Simulation summary

HSE06 predicts that the C_Ge–Sn_Ge pair in Ge (exp. lattice, q = 0, C3v) has a ⟨d(C–Ge)⟩ (defect C, 3 neighbors, 64-site cell, 1 k-point) of 2.076 angstrom.